Formula & Space group & Case & Method & Remark & Result \\
\hline
CoCl$_{2}$ (10$\bar{1}$4) & - & reaction Co* + 2 Cl* + 2 NMe3(g) → Co vacancy + CoCl2(NMe3)2(g) at a top Co atom (originally bonded to 5 Cl), surface unit cell of 1.49 nm² & ωB97M-V//r2SCAN+rVV10 & not checked against measurements & overall reaction energy, normalised to the number of atoms removed 0.40 eV \\
monoclinic ZrO$_{2}$ & P2$_{1}$/c, monoclinic & Pt$_{Zr}$, minimum-energy configuration at every charge state & HSE06 hybrid DFT & not checked against measurements & relaxation volume for q = -2, E$_{F}$ at the VBM 4.7 Å3; V$_{rel}$ (q = -2, E$_{F}$ = CBM) 5.9 Å3; strain derivative of the defect formation energy, dE_f/dε, for biaxial tension in the (001) plane, q = -2, E$_{F}$ at the VBM -229 meV/%; strain sensitivity of the charged-state formation energy at the VBM, q = -2, uniaxial tensile stress along [100], signed per unit tensile strain -73 meV/% \\
the gas-phase ion-pair formation e⁻ + GeFBr2 → GeFBr⁺ + Br⁻ + e⁻ & - & - & CCSD(T)//ωB97X-D3(BJ) & not checked against measurements & thermodynamic threshold energy at 0 K 8.40 eV \\
clean Si(001)-(2×1) under +3.0% biaxial strain & - & reaction SiH3CH3(g) → SiH2CH3* + H* (dissociative adsorption) at the two atoms of one dimer (bare Si and bare Si), surface cell area 2.51 nm² & transition-state theory on rev-vdW-DF2//r2SCAN+rVV10 & r2SCAN+rVV10 missed its lab check on barriers & log10 of the rate constant in s⁻¹ from the adsorbed state at 800 °C 10.9; log10 of the rate constant in s⁻¹ from the adsorbed state at 1000 °C 11.1 \\